r2SCAN meta-GGA gives Zr₂Ru₅AlB₂ (P4/mbm) a Zr 4d orbital occupancy per atom of 2.8, a normalized first moment of the occupied Zr 4d projected density of states about EF of -2.62 eV, a Ru 4d orbital occupancy per atom of 7.3, a normalized first moment of the occupied Ru 4d projected density of states about EF of -2.48 eV, an Al 3p orbital occupancy per atom of 2.2 and a normalized first moment of the occupied Al 3p projected density of states about EF of -3.01 eV.
r2SCAN meta-GGA gives ScCoIr2B (P4/mmm) a B 2p orbital occupancy per atom of 2.8 and a normalized first moment of the occupied B 2p projected density of states about EF of -5.44 eV.
r2SCAN meta-GGA predicts that CaBiGa₂O₆ (R3) has a Ga 4p orbital occupancy per atom of 0.8, a DOS-weighted average of E − E_VBM over occupied Ga 4p states of -4.16 eV, an O 2p orbital occupancy per atom of 5.0 and a DOS-weighted average of E − E_VBM over occupied O 2p states of -2.67 eV.
r2SCAN meta-GGA predicts that CsMgPO₄·6H₂O (F-43m) has a Cs 5p orbital occupancy per atom of 6.0, a DOS-weighted average of E − E_VBM over occupied Cs 5p states of -6.50 eV, a H 1s orbital occupancy per atom of 0.4, a DOS-weighted average of E − E_VBM over occupied H 1s states of -6.89 eV, a P 3p orbital occupancy per atom of 1.1 and a DOS-weighted average of E − E_VBM over occupied P 3p states of -4.28 eV.
r2SCAN meta-GGA gives YNiAl4 (Pmma) an Y 4d orbital occupancy per atom of 2.4, a normalized first moment of the occupied Y 4d projected density of states about EF of -2.54 eV, a Ni 3d orbital occupancy per atom of 8.9, a normalized first moment of the occupied Ni 3d projected density of states about EF of -3.03 eV, an Al 3p orbital occupancy per atom of 2.2 and a normalized first moment of the occupied Al 3p projected density of states about EF of -3.97 eV.
r2SCAN+rVV10 gives Cs₂LiEuI₆ (Fm-3m) a Cs 5p orbital occupancy per atom of 6.0, a normalized first moment of the occupied Cs 5p projected density of states about EF of -7.49 eV, a Eu 5d orbital occupancy per atom of 1.8, a Eu 4f orbital occupancy per atom of 6.5, a normalized first moment of the occupied Eu 4f projected density of states about EF of -0.87 eV and an I 5p orbital occupancy per atom of 5.5.
r2SCAN meta-GGA gives La₄NiAl (P2₁/m) a La 5d orbital occupancy per atom of 2.3, a normalized first moment of the occupied La 5d projected density of states about EF of -1.41 eV, a La 4f orbital occupancy per atom of 0.1, a normalized first moment of the occupied La 4f projected density of states about EF of -1.14 eV, a Ni 3d orbital occupancy per atom of 8.8 and a normalized first moment of the occupied Ni 3d projected density of states about EF of -2.15 eV.
r2SCAN+rVV10 predicts that Tl₂NbSCl₅ (I4mm) has a Cl 3p orbital occupancy per atom of 5.4 and a DOS-weighted average of E − E_VBM over occupied Cl 3p states of -2.16 eV.